Computed values

r²SCAN gives In3Sn [P63/mmc] a D_calc of 7.210 g cm⁻³, an average nearest-neighbor distance of 3.314 Å, a lattice parameter a of 6.653 Å, a lattice constant c of 5.565 Å and a ⟨dNN⟩ (In site, 12-fold coordination) of 3.355 Å.